formula & theory & remark & Δ_rE for separately adsorbed species [eV] \\
\hline
*CH3C → *CH2C + *H over Cu(111) & RPBE//rev-vdW-DF2 & not checked against measurements & 0.43 \\